When AgZn2AlTe4 [I-42m] is calculated with DFT (r2SCAN), the α_V/3 at 300 K (r2SCAN, full QHA) is 9.1 ppm/K and the fraction of the positive contribution to thermal expansion canceled by modes with negative Grüneisen parameters at 300 K (r2SCAN) is 14 %.
When cubic Laves phase LaAl2 [Fd-3m] is calculated with r²SCAN+rVV10, the α_V/3 at 300 K (r2SCAN, full QHA) is 11.7 ppm/K and the percentage of the positive CTE contribution offset by negative-Grüneisen modes at 300 K (r2SCAN+vdW) is 0.00 %.
We ran DFT (r2SCAN) on Mg5Pd6Ag4Si16 [F-43m] and found that its α_V/3 at 300 K (r2SCAN, full QHA) is 15.0 ppm/K and its fraction of the positive contribution to thermal expansion canceled by modes with negative Grüneisen parameters at 300 K (r2SCAN) is 0.00 %.
We ran DFT (r2SCAN) on Mg3ZnSe4 [P-43m] and found that its α_V/3 at 300 K (r2SCAN, full QHA) is 6.8 ppm/K, its fraction of the positive contribution to thermal expansion canceled by modes with negative Grüneisen parameters at 300 K (r2SCAN) is 28 % and its adiabatic-to-isothermal elastic relaxation strength at 300 K with the r2SCAN meta-GGA is 4.01 parts per thousand.
When FeCo4Al3 [Im-3m] is calculated with DFT (r2SCAN), the α_V/3 at 300 K (r2SCAN, full QHA) is 10.2 ppm/K, the fraction of the positive contribution to thermal expansion canceled by modes with negative Grüneisen parameters at 300 K (r2SCAN) is 0.00 % and the absolute difference between the r2SCAN mean linear thermal expansion coefficient at 300 K and 21 × 10⁻⁶/K is 11.3 ppm/K.
When Sc4GeTe4 [C2/m] is calculated with r²SCAN+rVV10, the α_V/3 at 300 K (r2SCAN, full QHA) is 12.8 ppm/K, the fraction of the positive contribution to thermal expansion canceled by modes with negative Grüneisen parameters at 300 K (r2SCAN) is 0.00 %, the r2SCAN linear thermal expansion coefficient (LTEC) along the direction of maximum expansion at 300 K is 12.7 ppm/K, the lowest linear thermal expansion coefficient in any direction at 300 K (r2SCAN) is 11.2 ppm/K and the linear CTE along the least expanding axis at 300 K calculated with r2SCAN including van der Waals interactions is 11.2 ppm/K.
We ran DFT (r2SCAN) on α-Zn2V2O7 [C2/c] and found that its α_V/3 at 300 K (r2SCAN, full QHA) is 1.5 ppm/K, its fraction of the positive contribution to thermal expansion canceled by modes with negative Grüneisen parameters at 300 K (r2SCAN) is 67 %, its lowest linear thermal expansion coefficient in any direction at 300 K (r2SCAN) is -5.4 ppm/K and its r2SCAN linear thermal expansion coefficient (LTEC) along the direction of maximum expansion at 300 K is 5.4 ppm/K.
We ran DFT (r2SCAN) on MnNi4Al3 [Im-3m] and found that its α_V/3 at 300 K (r2SCAN, full QHA) is 12.1 ppm/K, its fraction of the positive contribution to thermal expansion canceled by modes with negative Grüneisen parameters at 300 K (r2SCAN) is 0.00 % and its absolute difference between the r2SCAN mean linear thermal expansion coefficient at 300 K and 21 × 10⁻⁶/K is 9.5 ppm/K.